Simulation summary

BEEF-vdW predicts that CdNbPd₂ intermetallic [#123] has a mean atomic volume of 17.3 Å³/atom.